DFT results

Compound & Case & Functional & Remark & High-frequency dielectric constant along a & bb component of the electronic dielectric tensor & High-frequency relative permittivity parallel to the c axis \\
\hline
Ruddlesden-Popper form of Ca$_2$ZrO$_4$ & (001) film at 0% biaxial strain, space group Pbca, the ideal Ruddlesden-Popper cell's axes a ≤ b & PBEsol & the same calculation in PBEsol on the r2SCAN+rVV10 structure missed its lab check & 4.21 & 4.21 & 4.09 \\
superlattice built from repeated rutile TiO$_2$/SnO$_2$ (101) bilayers & 1 and 1 cation planes in turn, stress-free, space group Pc, the ideal rutile cell's axes & PBEsol & the same calculation in PBEsol on the r2SCAN+rVV10 structure missed its lab check & 5.42 & 5.59 & 6.29 \\
rutile polymorph of TiO$_2$ & (101) film at +1% biaxial strain, space group P21/c, the ideal rutile cell's axes & LDA & the same calculation in PBEsol on the r2SCAN+rVV10 structure missed its lab check & 7.35 & 7.39 & 8.94 \\
rutile TiO$_2$ codoped with 1 Ba_Ti and 2 F_O per 16 f.u. & lowest arrangement found, stress-free, space group P1, the ideal rutile cell's axes a ≤ b & PBEsol on r2SCAN+rVV10 geometries & this method missed its lab check; the rutile cell is partly reconstructed; the rutile cell can't hold a distortion that may lower it & 6.40 & 6.34 & 7.44 \\
rutile-phase TiO$_2$ with 1 substitutional Hf on the Ti sublattice per 8-formula-unit supercell & (101) film clamped to the lattice of SnO2, space group P1, the ideal rutile cell's axes & PBEsol & the same calculation in PBEsol on the r2SCAN+rVV10 structure missed its lab check; for one orientation of the dopants & 6.02 & 5.99 & 7.71 \\
rutile TiO2 with 1 Al for Ti and 1 Cl for O in 16 formula units & lowest arrangement found, stress-free, space group Cm, the ideal rutile cell's axes a ≤ b & PBEsol & the same calculation in PBEsol on the r2SCAN+rVV10 structure missed its lab check; the rutile cell can't hold a distortion that may lower it & 6.58 & 6.58 & 8.10 \\
La-doped, O-deficient anatase TiO$_2$ (4 La_Ti + 2 V_O in 8 f.u.) & lowest arrangement found, stress-free, space group P21/c, the ideal anatase cell's axes a ≤ b & PBEsol & the same calculation in PBEsol on the r2SCAN+rVV10 structure missed its lab check; the anatase cell is probably only metastable; the anatase cell is partly reconstructed & 4.28 & 4.12 & 4.31 \\
Gd-substituted anatase TiO$_2$ with 2 Gd on the Ti sublattice and 1 vacancy on the O sublattice per 8 f.u. & lowest arrangement found, stress-free, space group P1, the ideal anatase cell's axes a ≤ b & PBEsol on r2SCAN+rVV10 geometries & this method missed its lab check; the anatase cell is probably only metastable; the anatase cell is partly reconstructed & 5.52 & 5.49 & 5.73 \\
rutile TiO$_2$ with 4 Ti replaced by In and 4 by Sb in a supercell of 8 formula units & lowest arrangement found, stress-free, space group P-421m, the ideal rutile cell's axes a ≤ b & LDA & the same calculation in PBEsol on the r2SCAN+rVV10 structure missed its lab check; the gap is narrow, which makes responses unsure & 4.57 & 4.57 & 4.84 \\
rutile-structured TiO$_2$ with 2 gadolinium substituted for titanium and 1 missing oxygen atom per 16 formula units & lowest arrangement found, stress-free, space group P1, the ideal rutile cell's axes a ≤ b & LDA & the same calculation in PBEsol on the r2SCAN+rVV10 structure missed its lab check; the rutile cell is partly reconstructed; the rutile cell can't hold a distortion that may lower it & 6.39 & 6.29 & 7.22 \\
rutile TiO2 with 1 Ge for Ti in 8 formula units & (110) film at 0% biaxial strain, space group C2/m, the ideal rutile cell's axes a ≤ b & PBEsol & the same calculation in PBEsol on the r2SCAN+rVV10 structure missed its lab check; for one orientation of the dopants & 6.76 & 6.76 & 8.14 \\
Ruddlesden-Popper form of Ca$_2$SnO$_4$ & stress-free, space group Pbca, the ideal Ruddlesden-Popper cell's axes a ≤ b & LDA & the same calculation in PBEsol on the r2SCAN+rVV10 structure missed its lab check & 3.96 & 3.96 & 3.86 \\
rutile-structured TiO$_2$ with 2 aluminum substituted for titanium and 1 missing oxygen atom per 8 formula units & lowest arrangement found, (110) film clamped to the lattice of RuO2, space group Cm, the ideal rutile cell's axes a ≤ b & PBEsol & the same calculation in PBEsol on the r2SCAN+rVV10 structure missed its lab check & 5.62 & 5.62 & 6.30 \\
rutile polymorph of TiO$_2$ & (101) film strained 25% of the way to the lattice of RuO2, space group P21/c, the ideal rutile cell's axes & PBEsol & the same calculation in PBEsol on the r2SCAN+rVV10 structure missed its lab check; its symmetry isn't settled & 7.41 & 7.35 & 8.83 \\
perovskite SrHfO3 with 2 Ca for Sr in 8 formula units & one quasi-random cell, stress-free, space group P21/m, pseudocubic axes a ≤ b ≤ c & PBEsol on r2SCAN+rVV10 geometries & this method missed its lab check & 4.43 & 4.42 & 4.47 \\
perovskite SrTiO3 with 1 Zr for Ti in 4 formula units & (110) film at -2% biaxial strain, space group P1, pseudocubic axes a ≤ b & PBEsol & the same calculation in PBEsol on the r2SCAN+rVV10 structure missed its lab check; for one orientation of the dopants & 5.60 & 5.62 & 5.71 \\